Simulation summary

At the RPBE ΔSCF on r2SCAN+rVV10 geometries level, a Ti atom (in C9H21O3Ti; bonded to 3 O, and to 2 O of the surface) of reacted Ti(OiPr)4 (split into C9H21O3Ti (on Mo and O) and C3H7O (on Mo)) on Mo(110) with one threefold-site O atom per two top-layer Mo atoms (2×1 periodicity) (adsorption density 0.55 nm⁻²) (remark: its lab check passed, but had no case like this; its calibration, in a metal, may not carry over; other products may be lower; less sure for a transition metal in a compound) shows a Ti 2p3/2 core-level binding energy (CLBE, Fermi-level reference, aligned to one measured peak) of 456.07 eV.
At the PBEsol on HSE06 geometries level, the point defect Ru_Al in α-alumina (charge +1, spin 1, about C1 symmetry, nucleus: Ru with 6 O at 1.93 to 1.99 Å, part of the defect and with the most spin) (remark: transition-metal guests' couplings missed their lab check; the orbital term is left out, and may be large) shows a ¹⁰¹Ru Fermi-contact hyperfine parameter of 48.5 MHz and an axial HFC constant b for Ru-101 (A_parallel = a + 2b) of -18.3 MHz.